First-principles data

Within LAK on r²SCAN geometries, an O atom (bonded to 1 In, 1 Ga and 1 Zn; 3.20 Å from the defect) at an O vacancy holding two H (charge +2; as one H on metal and a hydroxyl; the missing O was bonded to 1 In, 1 Ga and 1 Zn; nearest metals Zn at 1.9 Å, In at 2.1 Å, Ga at 2.7 Å, Zn at 3.4 Å and Zn at 3.4 Å) in low-density non-crystalline InGaZnO4 (mass density 5.53 g/cm³) (remark: such values missed their lab check; a learned potential made the glass) is found to have a ¹⁷O QCC (C_Q) of 5.31 MHz.
the gas-phase ion-pair formation e⁻ + SiMe2(NiPr2) → SiMe2⁻ + NiPr2⁺ (rearranged) + e⁻ was studied in ωB97M-V//ωB97X-D3(BJ) (remark: not checked against measurements), where its reaction threshold energy from thermochemistry at 0 K equals 7.44 eV.
the aqueous-phase conversion of [TeO(OH)5]⁻ to [Te(C3H2O4)(OH)5]⁻ by C3H4O4 with release of H2O (ligand, in any protonation state: malonate) was studied in ωB97M-V/C-PCM//B3LYP-D4 with no outer waters (remark: not checked against measurements, and ωB97M-V/SMD's mean absolute error on binding constants is 8.1 log units), where its log K at 25 °C equals 3.0.
Within DFT (r2SCAN), Pca2_1 Hf0.5Zr0.5O2:(La,Ti) with 12.5% La and 6.25% Ti on the cation sublattice and 3.12% charge-compensating V_O on the O sublattice (stress-free, one quasi-random Hf13Zr13La4Ti2O62 cell, uniform polarization reversal with the polar and spacer layers swapping roles) (remark: not checked against measurements) is found to have a polarization switching barrier of 43.0 meV per formula unit, an energy of the switched state relative to the initial state, with the dopant sites unchanged of 38.8 meV per formula unit and a switched charge density along c divided by two (Ps) of 38.6 μC/cm2.
Within rev-vdW-DF2//PBE0-D3(BJ), the gas-phase reaction Ti(CH3CH(CH3)O)4 → Ti(CH3CH(CH3)O)3 + CH3CH(CH3)O (remark: not checked against measurements) is found to have a heat of reaction, ΔH, at 298 K of 414.6 kJ mol⁻¹.
the (21-32) twin boundary in hcp Re was studied in DFT (r2SCAN) (remark: this method missed its lab check), where its EGB equals 1.503 J/m^2 and its excess volume divided by interface area, δV equals 0.21 Å.
Within r²SCAN+rVV10, wurtzite Zn0.67Mg0.33O alloyed with Be at 8.33% of the cation sites (stress-free, one quasi-random Zn28Mg16Be4O48 cell, single domain) (remark: this method missed its lab check) is found to have a piezoelectric coefficient d33 of 14.5 pm/V, a piezoelectric coefficient d31 of -6.6 pm/V, a piezoelectric coefficient d15 of -9.6 pm/V and a d33,f piezo coefficient of a clamped thin film (c-axis direction) of 7.29 pm/V.
gaseous MoCl2I⁺ (triplet, cation of: dichloroiodomolybdenum) was studied in B2GP-PLYP-D3(BJ)//ωB97X-D3(BJ) (remark: the singlet is spin-contaminated, so the true gap is probably about twice this), where its electronic energy of the singlet state with respect to the triplet state equals 0.25 eV.
Within DFT-PBEsol, Pca2_1 Hf0.5Zr0.5O2:(La,Sc) with 6.25% La and 6.25% Sc on the cation sublattice and 3.12% charge-compensating V_O on the O sublattice (stress-free, one quasi-random Hf14Zr14La2Sc2O62 cell) (remark: the polar phase is strongly distorted) is found to have a direction-averaged clamped-strain static permittivity of 27.4, a low-frequency dielectric constant along [100], the long axis, at constant strain of 22.9, a κ along b (static, fixed strain) of 28.3 and a static dielectric constant parallel to the polarization axis c at constant strain of 30.9.
the gas-phase dissociative electron attachment e⁻ + PtMe3(OH) → PtMe3⁻ + OH was studied in ωB97M-V//ωB97X-D3(BJ) (remark: not checked against measurements), where its reaction threshold energy from thermochemistry at 0 K equals 1.06 eV.
F at the Σ11 (113)[1-10] symmetric tilt grain boundary in fcc Rh (substituting for Rh, 8.35 solute atoms per nm²) was studied in r²SCAN + Landauer transport (remark: this method missed its lab check on pure metals' clean boundaries; the solute changed the boundary's structure), where its ΔRA relative to the clean boundary equals 0.416 fΩ m², its specific resistance equals 0.610 fΩ m², its average probability of electron reflection equals 59.0 % and its Landauer conductance per unit area equals 0.9670 ×10¹⁵ S/m².
initially bare anatase TiO2(101), after replacing 5.2 O per nm² by S (1.16 nm² cell) was studied in r²SCAN+rVV10, where its back bonds broken per computational cell equals 0.0.
hexagonal GaN (P63mc) in which Ge substitutes for 1.39% of the Ga (dopant concentration 6.1×10²⁰ cm⁻³) (periodic array of neutral dopants, at the undoped r2SCAN lattice, no spin-orbit coupling) was studied in TASK on r²SCAN geometries (remark: the same calculation in HSE06 missed its lab check), where its calculated energy gap change of the dopant-free host with an equal number of excess electrons in a homogeneous neutralizing background equals -0.024 eV, its absorption-edge upshift ΔE (undoped host + jellium, same electron concentration n) equals 1.050 eV, its optical effective mass for the same electron doping modelled by a uniform neutralising background instead of dopants equals 0.362 m_e and its bare plasma energy of the jellium-doped host at the same electron density equals 1.53 eV.
the gas-phase reaction cyclo[CH(SiH3)CHCHCHCH] → cyclo[C(SiH2)CHCHCHCH] + H2 was studied in transition-state theory on PBE0-D3(BJ) with Lindemann falloff (remark: the same calculation in ωB97M-V missed its lab check on main-group rates), where its log10 k (s⁻¹) at 300 °C in 100 Pa N2 equals -13.2.
A Zn atom (bonded to 4 O; 3.14 Å from the defect) at interstitial H (charge -1; as a hydroxyl; nearest metals In at 2.6 Å, Zn at 2.6 Å, In at 2.6 Å, In at 2.6 Å and Zn at 2.7 Å) in amorphous indium gallium zinc oxide with an atomic ratio of In:Ga:Zn = 2:1:1 was studied in LAK on r²SCAN geometries (remark: such values missed their lab check; a learned potential made the glass; it may ionize in a larger cell; metals trap two of the electrons, and in HSE06 such forms are almost never as stable as charge +1), where its ⁶⁷Zn quadrupolar coupling constant C_Q equals 26.4 MHz.
Within r²SCAN-D4//ωB97X-D3(BJ), the reaction RuOBr4(g) + e⁻ → RuBr4⁺(g) + O⁻(g) + e⁻ (remark: not checked against measurements) is found to have a reaction threshold energy from thermochemistry at 0 K of 10.80 eV.
Within PBE0-D3(BJ)//ωB97X-D3(BJ), electron-impact dissociative attachment of CoF2(NH2) gas forming CoF(NH2) and F⁻ (remark: not checked against measurements) is found to have a reaction threshold energy from thermochemistry at 0 K of 0.20 eV.
the reaction HI* + Cl* → HCl* + I* on Cu(111) was studied in optB88-vdW//rev-vdW-DF2 (remark: the same calculation in rev-vdW-DF2 missed its lab check; no saddle, as the path falls straight to the products; the top lies below the separated reactants or products), where its maximum energy along the proposed reaction path, relative to the separately adsorbed reactants equals -0.10 eV.
Within rev-vdW-DF2, adsorbed HCHO on the silicon-terminated (210) surface of HfSi (indexed with b < c < a) (remark: this method missed its lab check on binding energies) is found to have a free energy of adsorption with harmonic vibrational contributions at 200 °C and 10 Pa of -0.62 eV, a free energy of adsorption with harmonic vibrational contributions at 300 °C and 10 Pa of -0.36 eV and a free energy of adsorption with harmonic vibrational contributions at 400 °C and 10 Pa of -0.10 eV.
Within DFT-PBEsol, a single Mo adatom on TiN(111), with a full layer of O in the places of the next N, and H on one O in three (unreacted with the surface) (remark: the same calculation in r2SCAN+rVV10 missed its lab check; rests on an intact structure that is metastable against reacting with the surface; an idealized termination) is found to have an E_bind vs. free atom (> 0 if bound) of 2.57 eV.
Within a mean-field microkinetic model on optB88-vdW//rev-vdW-DF2 (worse than guessing on published processes), thermal (plasma-free) ALD of Mo on Mo(110), Mo(CH2CHCHCH2)3 + H2O chemistry (doses: 10 Pa for 2 s then 100 Pa for 10 s, with 5 s purges) (remark: this model missed its lab check; the precursor already loosens a ligand as it lands; the model has no sink for the precursor's carbon, so any that stays limits growth; saturation is unsure, as dense layers rebuild the surface; no growth of Mo, with solid C favoured; that may be false, as this functional puts deposition too far uphill) is found to have a net per-cycle Mo growth at 300 °C of 0.014 atoms/nm².
Within transition-state theory on r²SCAN+rVV10, the reaction PH3(g) → PH2* + H* (dissociative adsorption) at the two atoms of the upper terrace's last dimer (bare Si and bare Si) on Si(001)-(2×1):H surface with SB steps of the rebonded type, bare only at the reaction site (4.73 nm² cell) (remark: this method missed its lab check on barriers) is found to have a log10(k/s⁻¹) from the adsorbed state at 800 °C of 10.4 and a log10(k/s⁻¹) from the adsorbed state at 1000 °C of 10.7.
Within RPBE on rescaled rev-vdW-DF2 geometries, inward hopping of H at the Si termination of C54-TiSi2(111) (axes a < b < c, 1.5 H atoms/nm², from its most stable site on the surface to that up to 2.15 Å deep) (remark: not checked against measurements; the clean surface is partly reconstructed) is found to have an energy barrier for the entire pathway, neglecting zero-point vibrational energy of 0.78 eV.
W on Ga's site in wurtzite GaN (P63mc) (net spin 1 μB at charge +2 and 2 μB at charge +1) was studied in HISS (remark: from an extrapolated curve; such barriers missed their lab check, and real ones can be far lower), where its Eb,p (classical, CC diagram, q = +1 before capture) equals 0.72 eV.
w-BN with a 180° domain wall on (31-40) (an IDB* with a kink every 3½ cells, whose step moves those kinks) was studied in HSE06 on r²SCAN+rVV10 geometries (remark: not checked against measurements), where its areal energy density of the domain wall equals 912.5 mJ/m² and its DW migration barrier (whole wall, one step) equals 486.0 mJ/m².
the gas-phase dissociation TaO(NH2)3⁻ → TaO(NH2)2⁻ + NH2 was studied in ωB97M-V//ωB97X-D3(BJ) (remark: not checked against measurements; the ion is at best metastable; a dipole-bound anion wouldn't show in this basis), where its D(0 K) equals 3.38 eV.
Sn at the (10-11)[1-210] symmetric tilt grain boundary in hcp Ru (most stable site, one solute atom per 0.66 nm²) was studied in DFT (r2SCAN), where its nearest Ru neighbour distance from the Sn solute equals 2.67 Å, its net atomic charge of the Sn solute (Bader) equals 0.63 e and its Sn solute Voronoi volume equals 15.2 Å^3.
Within ωB97M-V//ωB97X-D3(BJ), the reactant complex of the gas-phase ligand exchange Ir(acac)(CO)2 + BCl3 → IrCl(CO)2 + BCl2OC(CH3)(CHC(CH3)(O)) (singlet; acac: acetylacetonate) (remark: not checked against measurements) is found to have a relative enthalpy at 298 K (vs. separated reactants) of -22.2 kJ mol⁻¹.
the gas-phase ion-pair formation e⁻ + dmamp → (CH3)2NCH2C(O)CH3⁺ + CH3⁻ + e⁻ (parent molecule: 1-dimethylamino-2-methyl-2-propoxyl radical) was studied in PBE0-D3(BJ)//ωB97X-D3(BJ) (remark: not checked against measurements), where its reaction threshold energy from thermochemistry at 0 K equals 7.84 eV.
Within ωB97M-V//ωB97X-D3(BJ), the gas-phase dissociation WCp(CO)2⁺ → W(CO)2⁺ + Cp (remark: not checked against measurements; a ground state's spin is unsure) is found to have a D(0 K) of 5.34 eV.
Sr+Zr co-substituted GaN in the zinc blende structure (cation site fractions: Sr 16.7%, Zr 16.7%) (stress-free, one quasi-random Ga32Sr8Zr8N48 cell) was studied in r²SCAN+rVV10, where its N effective coordination number equals 3.4 and its average bond length of N equals 1.996 Å.
Within PBEsol ΔSCF on r²SCAN+rVV10 geometries, a C atom (in a molecule with no bond to the surface; bonded to H and 2 C) of intact adsorbed acetylacetone (enol) on α-cristobalite SiO2(101) with 4.9 single silanols per nm² (coverage 0.61 per nm²) (remark: not checked against measurements) is found to have a C 1s core-level shift (CLS) referenced to the C with H and 2 C as bonded neighbors in an isolated Hacac molecule of 0.14 eV.